## 5-layer WSe2 with AbA BcB CaC AcA BaB stacking, site letters run upward through the stack, cations lowercase and anions uppercase
optB86b-vdW results
remark: not checked against measurements; sensitive to the choice of valence shells
interlayer binding energy per unit area per interface: 24.99 meV Å⁻²

## a 3-layer stack of BN in Ab Bc Ab stacking, sites lettered from the bottom, anions in capitals
optB86b-vdW results
remark: not checked against measurements; this method probably binds layers somewhat too strongly
interlayer binding energy per unit area per interface: 24.96 meV Å⁻²